First-principles data

Task: estimate the r2SCAN, with a core hole result for Zn₅Al₂S₈ (space group C2) (element: S).
Answer: site-averaged sulfur 2p3/2 XPS binding energy calculated with a core hole 160.99 eV and range of S 2p3/2 core-level binding energies across sites 1.10 eV